Compound & System & Functional & Remark & Slab energy in excess of the bulk crystal and free NH3 at 0 K, divided by the total area of both surfaces [J/m^2] & Energy measured from the monoclinic (P21/c) bulk and a reservoir of free NH3 at 0 K [meV per cation] & Adsorption energy per NH3 relative to the bare film (negative if favorable) [eV] \\
\hline
a free-standing (111) film of 5 cation layers cut from polar orthorhombic (Pca21) HfO2 & polar axis c, with 3 NH3 taken up on each face per 45 Å² cell & LDA on r²SCAN+rVV10 geometries & not checked against measurements; includes the effect of the field from its faces' net charge & 0.177 & 98.1 & -1.394 \\